Simulation summary

baddeleyite-type HfO₂, Nb(Hf)-In(Hf), charge +1, spin 1/2, about C1 symmetry, nucleus: Nb with 7 O at 1.88 to 2.26 Å, part of the defect, 3.75 Å from the atom with the most spin; r2SCAN on HSE06 geometries (remark: transition-metal guests' couplings missed their lab check; in a test radical the isotropic part was over 25% off the all-electron value); isotropic ⁹³Nb hyperfine coupling a -1.00 MHz; axial ⁹³Nb hyperfine coupling b (A∥ = a + 2b) 0.11 MHz
monoclinic ZrO₂, Nb(Zr)-Mg(Zr), charge -2, spin 1/2, about C1 symmetry, nucleus: Nb with 7 O at 1.99 to 2.28 Å, part of the defect and with the most spin; DFT-HSE06 (remark: transition-metal guests' couplings missed their lab check; much of the isotropic part may be the PAW potential's error; the PAW potential put a test molecule's isotropic part far off; the orbital term is left out, and may be large); isotropic ⁹³Nb hyperfine coupling a -245 MHz